First-principles data

Calculations on Sn3PbTe2Se2 in Cmmm with PBEsol (remark: doubtful: the cell and its end members may not have kept one structure) yield a formation energy referenced to the Cmmm phases of PbSn3Te4 and PbSn3Se4 of 40.61 meV/atom.

With Hartree-Fock, we obtain for Sn3PbTeSe3 in Amm2 (remark: doubtful: it includes the strain energy of another functional's geometry) a formation energy referenced to the Cmmm phases of PbSn3Te4 and PbSn3Se4 of -32.93 meV/atom.